crystal; symmetry; system; theory; computed band gap [eV]
TiCoPtAl; I-4m2; -; HSE06; 0.00
GdPdSn; P-62m; on the lattice of GdPdAl; HISS; 0.00
Ni2Ag2Cu3Al3; Cm; at 6 GPa; PBEsol; 0.00
Ga5AlN4P2; R3; -; PBEsol; 0.44